DFT results

## orthorhombic ZnAuY3 (Cmcm)
r2SCAN results
electric field gradient (EFG) Vzz at gold nuclei: 1.80 ×10²¹ V/m²
Au quadrupolar asymmetry parameter ηQ: 0.54
Au quadrupolar coupling constant CQ (absolute value): 23.9 MHz
highest-frequency Au NQR line: 12.5 MHz